First-principles data

Task: estimate the HSEsol result for V₂CdZnO₇ (C2) (remark: doubtful: it includes the strain energy of another functional's geometry).
Answer: energy of mixing from Cd2V2O7 and Zn2V2O7 in the C2/m structure 7.326 meV/atom